Compound; System; Theory; Remark; Result
gas-phase formation of ZrH4 and HCl from ZrH3Cl and H2 by protonolysis; -; PW6B95-D3(BJ)//ωB97X-D3(BJ); the same calculation in ωB97M-V missed its lab check on transition metals' reaction enthalpies; enthalpy of reaction at 298 K 215.5 kJ/mol
the gas-phase protolysis IrCl3 + N2H4 → Ir(NH2NH)Cl2 + HCl; -; ωB97M-V//ωB97X-D3(BJ); "this method missed its lab check on transition metals' reaction enthalpies; strong spin-orbit coupling is left out"; "enthalpy of reaction at 298 K -84.8 kJ/mol; Gibbs free energy change for the reaction at 100 °C and 1 bar -70.8 kJ/mol; Gibbs free energy change for the reaction at 200 °C and 1 bar -67.2 kJ/mol; Gibbs free energy change for the reaction at 300 °C and 1 bar -63.7 kJ/mol; Gibbs free energy change for the reaction at 400 °C and 1 bar -60.4 kJ/mol"
gas-phase abstraction from Zn(C2H5)2 by NH2 to form Zn(CH3CH)(C2H5) and NH3; -; PW6B95-D3(BJ)//ωB97X-D3(BJ); -; enthalpy of reaction at 298 K -50.8 kJ/mol
Ru(CH2CHCHCH2)(CO)2 + SiH2Cl2 → RuH(CH2CHCHCH2)(SiHCl2)(CO)2 (gas phase, oxidative addition); -; PW6B95-D3(BJ)//ωB97X-D3(BJ); "the same calculation in ωB97M-V missed its lab check on transition metals' reaction enthalpies; a species has a lower, rearranged form; the bond is only partly broken in the product"; enthalpy of reaction at 298 K -126.2 kJ/mol
gas-phase formation of Mo(CH2CHCH2)3(CH3O) and CH3CHCH2 from Mo(CH2CHCH2)4 and CH3OH by protonolysis; -; r²SCAN-D4//ωB97X-D3(BJ); the same calculation in ωB97M-V missed its lab check on transition metals' reaction enthalpies; enthalpy of reaction at 298 K -31.6 kJ/mol
gas-phase silylation reaction Ru(CH2CHCH2)2(cod) + SiH4 ⟶ Ru(CH2CHCH2)(SiH3)(cod) + CH3CHCH2; cod: 1,5-cyclooctadiene; ωB97M-V//ωB97X-D3(BJ); not checked against measurements; "enthalpy of reaction at 298 K 22.3 kJ/mol; Gibbs free energy change for the reaction at 100 °C and 1 bar -3.4 kJ/mol; Gibbs free energy change for the reaction at 200 °C and 1 bar -9.9 kJ/mol; Gibbs free energy change for the reaction at 300 °C and 1 bar -16.5 kJ/mol; Gibbs free energy change for the reaction at 400 °C and 1 bar -22.9 kJ/mol"
bimolecular gas-phase insertion step GeH2 + SiH2Cl2 → GeH3SiHCl2; -; PBE0-D3(BJ)//ωB97X-D3(BJ); -; enthalpy of reaction at 298 K -188.9 kJ/mol
protolytic ligand substitution of MoF5(g) with (CH3)2NNH2(g) that produces Mo(CH3N(CH3)NH)F4(g) and releases HF(g); -; r²SCAN-D4//ωB97X-D3(BJ); the same calculation in ωB97M-V missed its lab check on transition metals' reaction enthalpies; enthalpy of reaction at 298 K -56.4 kJ/mol